compound; space group; case; method; remark; result
monoclinic HfO₂; P2₁/c, monoclinic; copper substituting for hafnium (Cu(Hf)), charge state 0, total spin 1/2, approximate point group C1; HSE; a lower, rearranged state exists; "spin population summed over all Cu atoms 0.00 electrons; spin population summed over all Hf atoms -0.03 electrons; spin population summed over all O atoms 1.03 electrons"
anatase TiO₂; I4₁/amd, tetragonal; copper substituting for titanium (Cu(Ti)), q = 0, S = 3/2, approximately C_2v symmetry; HSE; a lower, rearranged state exists; "spin population summed over all Cu atoms 1.09 electrons; spin population summed over all O atoms 1.92 electrons; spin population summed over all Ti atoms -0.02 electrons"
diamond cubic Si; Fd-3m; Cu on Si's site, charge -2, spin 1/2, about Cs symmetry; DD-PBE0 on HSE06 geometries; -; "spin population summed over all Cu atoms 0.20 electrons; spin population summed over all Si atoms 0.80 electrons"
beta-Ga₂O₃; C2/m, monoclinic; copper substituting for gallium (Cu(Ga)), defect charge +1, S = 3/2, Ga position (6 × O, d_avg = 2.00 Å), ~Cs point symmetry; DD-PBE0 on HSE06 geometries; -; "spin population summed over all Cu atoms 1.09 electrons; spin population summed over all Ga atoms -0.02 electrons; spin population summed over all O atoms 1.93 electrons"
α-quartz SiO2; P3221; N on O's site next to interstitial Cu, charge -1, spin 1/2, about C1 symmetry; DD-PBE0 on HSE06 geometries; this charge is never the stable one; "spin population summed over all Cu atoms 0.30 electrons; spin population summed over all N atoms 0.03 electrons; spin population summed over all O atoms 0.40 electrons; spin population summed over all Si atoms 0.27 electrons"
zincite (ZnO); -; copper–vacancy complex (Cu(Zn)–V(O)), +2 charge state, S = 1/2, symmetry close to Cs; DD-PBE0 on HSE06 geometries; -; "spin population summed over all Cu atoms 0.72 electrons; spin population summed over all O atoms 0.27 electrons; spin population summed over all Zn atoms 0.01 electrons"
wurtzite GaN; P6₃mc, hexagonal; copper substituting for gallium (Cu(Ga)), -1 charge state, S = 1/2, symmetry close to Cs; DD-PBE0 on HSE06 geometries; -; "spin population summed over all Cu atoms 0.68 electrons; spin population summed over all Ga atoms 0.01 electrons; spin population summed over all N atoms 0.31 electrons"